- hexagonal BiNbSi2 (space group P6_3mc): PBE+D3(BJ) formation energy 0.73 eV atom⁻¹
- Ti2Ta2NbCo5 (space group P4/mmm), -1.5% biaxial strain in the (110) plane: vdW-DF (remark: doubtful) energy relative to the unstrained structure 3.749 meV/atom
- cubic AlIn3As4 (space group P-43m): RPBE theoretical direct gap Eg,dir 0.152 eV
- orthorhombic RuCoPtAg (space group Pmmm), at 1.5 GPa: DFT-PBEsol cell volume per atom 13.9 A^3/atom